DFT results

Calculations on silicon(IV) oxide [P6222, #180] with non-SCC DFTB (tight binding) yield an energy per atom referenced to the P6322 structure of -6.35 meV/atom.